Ba1 Mg1 Mo1 O6 Sr1 (F-43m) | r2SCAN meta-GGA (remark: without LO-TO splitting) | highest-frequency Γ mode without LO–TO splitting: 808 1/cm
Ga3 In1 P1 Sb3 (P3m1) | GGA-PBEsol (remark: without LO-TO splitting) | highest-frequency Γ mode without LO–TO splitting: 332 1/cm
Hg1 S1 Te4 Zn4 (R3m), +1% strain along [1-100], no Poisson relaxation | r2SCAN meta-GGA (remark: without LO-TO splitting) | highest-frequency Γ mode without LO–TO splitting: 303 1/cm
ScPtRhIn (F-43m) | HSE06 hybrid DFT (remark: without LO-TO splitting) | highest-frequency Γ mode without LO–TO splitting: 232 1/cm
Hg1 K2 Se4 Si1 (I-42m) | GGA-PBEsol (remark: without LO-TO splitting) | highest-frequency Γ mode without LO–TO splitting: 390 1/cm
davemaoite (CaSiO₃) (Pm-3m), (110) biaxial strain, ε = +1.5% | rigid-ion Morse (force field) (remark: without LO-TO splitting) | highest-frequency Γ mode without LO–TO splitting: 828 1/cm
Al1 In1 Te3 (P2₁/m) | SOGGA (remark: without LO-TO splitting) | highest-frequency Γ mode without LO–TO splitting: 386 1/cm
Ba1 O6 Pb2 Zr1 (P4mm) | GGA-PBEsol (remark: without LO-TO splitting) | highest-frequency Γ mode without LO–TO splitting: 678 1/cm